{"compound": "intermediate in the aqueous cleavage of the Si-C bond of Si(CH3)(OH)2-CH3 (a cluster model of a low-k organosilicate) by HF", "system": "3 further explicit waters, etchant at 1 mol/L, dissociative path; at this point: with the bond broken and nothing in its place", "method": "ωB97M-V/SMD//B3LYP-D4", "IAO atomic charge at the Si centre [e]": 1.78, "IAO partial charge of the leaving carbon atom [e]": -0.69}
{"compound": "RhAl", "space_group": "Pm-3m", "system": "Sn migration by the vacancy mechanism, on Al's site, paired with a vacancy of Al", "method": "DFT-r2SCAN", "remark": "not checked against measurements; activation energies built on it missed their lab check", "migration barrier in all three dimensions [eV]": 2.39, "highest transition-state energy among the impurity hops, referenced to the ground-state impurity–vacancy complex [eV]": 2.39}
{"compound": "cobalt aluminide (CoAl)", "space_group": "Pm-3m", "system": "uniaxial tension along [100] superimposed on a constant hydrostatic pressure of 4 GPa, other stress components relaxed, stress and strain relative to the hydrostatic state", "method": "DFT-r2SCAN", "remark": "run without spin, though a magnetic state lies lower at the highest stress; past the first instability in r2SCAN", "transverse strain ε⊥ orthogonal to [010] and the load under an applied tensile strain of 27.5% [%]": -7.7, "transverse strain ε⊥ orthogonal to [010] and the load under an applied tensile strain of 30% [%]": -8.3, "transverse strain ε⊥ orthogonal to [010] and the load under an applied tensile strain of 32.5% [%]": -8.7, "transverse strain ε⊥ orthogonal to [010] and the load under an applied tensile strain of 35% [%]": -9.1, "transverse strain ε⊥ orthogonal to [010] and the load under an applied tensile strain of 37.5% [%]": -9.5, "transverse strain ε⊥ orthogonal to [010] and the load under an applied tensile strain of 40% [%]": -9.8}
{"compound": "a Si dangling bond (backed by two Si and one O) with added O near the interface of Al2O3 on Si(001)", "system": "0.6 Å into the Si from interface 2, the lower (001) face of Si against Al2O3", "method": "DFT-r2SCAN", "remark": "one site in one model; shallow levels aren't counted; a lower structure may be missing; the passivant also bonds to other atoms", "charge state of lowest formation energy over the whole Si band gap [e]": -1}
{"compound": "α-cristobalite SiO2 (101) with a trimethylsiloxy grafting density of 2.4 nm⁻² and a surface OH density of 2.4 nm⁻²", "system": "C atom (in a molecule with no bond to the surface; bonded to H, C and N; 0.2 Å above the adsorbate-free surface's top heavy atom) of intact adsorbed imidazole, surface coverage 0.61 nm⁻²", "method": "r²SCAN+rVV10", "remark": "one of several forms of this termination", "C-H bond distance [Å]": 1.08, "length of the C–C bond [Å]": 1.37, "C-N bond distance [Å]": 1.37}
{"compound": "amorphous In-Ga-Zn-O (In:Ga:Zn = 4:2:3)", "system": "O atom (of a hydroxyl; neighbours In at 2.17 Å (which has 5 O), In at 2.32 Å (6 O), In at 2.34 Å (6 O); H at 0.974 Å; 0.97 Å from the defect) at interstitial H (charge +1; as a hydroxyl; nearest metals Zn at 2.4 Å, In at 2.4 Å, In at 2.7 Å, In at 2.8 Å and In at 3.0 Å)", "method": "r²SCAN with half a core hole", "remark": "such values missed their lab check; a learned potential made the glass", "shift in the O K-edge absorption threshold with respect to the same atom without the defect [eV]": 2.18, "O K-edge XAS centroid shift vs. the same atom in the defect-free structure [eV]": 1.58}
{"compound": "Pd2Si", "space_group": "P-62m", "system": "Fe2P-type structure, in shear on (11-20) along [0001], other stresses relaxed", "method": "DFT-r2SCAN", "remark": "this method missed its lab check", "theoretical shear strength at the first true-stress peak [GPa]": 11.8, "ideal-strength-to-shear-modulus ratio": 0.114}
{"compound": "fluorinated α-Al2O3(0001), with 15.3 bridging F per nm², then modified (O replaced by 2 F: 4.4 per nm²)", "system": "recoil ejection of AlF from the surface, kick along the outward normal to the group AlF as a whole with ligands that it shared with its neighbours, which has 5 Al-F and 1 F-Al bonds to the surface and whose Al lies 1.17 Å below the highest atom, 1.37 nm² cell at 0 K, one trajectory after a recoil of 10.09 eV, the departing fragment being the kicked atoms with any ligands that hung on them, less any that have broken away", "method": "r²SCAN molecular dynamics", "sum of the atomic-sphere magnetic moments of the departing fragment at 8.42 fs [μB]": 0.00, "sum of the atomic-sphere magnetic moments of the departing fragment at 18.11 fs [μB]": 0.00, "sum of the atomic-sphere magnetic moments of the departing fragment at 28.96 fs [μB]": 0.00, "sum of the atomic-sphere magnetic moments of the departing fragment at 44.21 fs [μB]": 0.00, "sum of the atomic-sphere magnetic moments of the departing fragment at 62.19 fs [μB]": 0.00, "sum of the atomic-sphere magnetic moments of the departing fragment at 80.76 fs [μB]": 0.00}
{"compound": "HCl-induced splitting of Ge(OH)-OGeOH (GeO model cluster) at its Ge–O bond under aqueous conditions", "system": "3 additional explicit solvent waters, etchant standard state 1 mol/L, etchant pieces together from the start, second alternative route, associative", "method": "ωB97M-V/SMD//B3LYP-D4", "remark": "this method missed its lab check; rough, as a constrained structure stands in for a saddle", "overall free-energy barrier ΔG‡ (25 °C, largest climb from the reactants or any earlier minimum) [kJ/mol]": 30.5}
{"compound": "polar orthorhombic (Pca21) HfO2 with Ba on 3.12% of the cation sites and Mo on 3.12% of the cation sites", "system": "all stresses relaxed to zero, one SQS model Hf30BaMoO64, homogeneous (not domain-wall) switching with polar and spacer layers swapped", "method": "DFT (LDA)", "remark": "not checked against measurements", "energy of the switched state relative to the initial state, with the dopant sites unchanged [meV per formula unit]": 0.4, "spontaneous polarisation along c, taken as half the switched charge [μC/cm2]": 56.2}
{"compound": "gaseous AlCl3(NH3)", "system": "name: amminetrichloroaluminium", "method": "binary-encounter-Bethe (BEB) theory on G0W0 levels//ωB97X-D3(BJ)", "remark": "this method missed its lab check", "σ_max (total electron-impact ionization) [Å²]": 16.1}
{"compound": "Σ5 (310)[001] symmetric tilt grain boundary in CsCl-type NiAl", "system": "uniaxial strain along the GB normal at 0 K with no lateral strain, 112-site bicrystal supercell, shortest dimension 5.7 Å, 13 Å between GBs, E_cut = 450 eV, zero strain at the clean bicrystal length, positive in tension", "method": "DFT-PBEsol", "normal stress σn (ε = 0%) [GPa]": 0.1, "normal stress σn (ε = 3%) [GPa]": 6.6, "normal stress σn (ε = 6%) [GPa]": 11.6, "normal stress σn (ε = 9%) [GPa]": 15.6, "normal stress σn (ε = 12%) [GPa]": 18.9, "normal stress σn (ε = 15%) [GPa]": 20.9}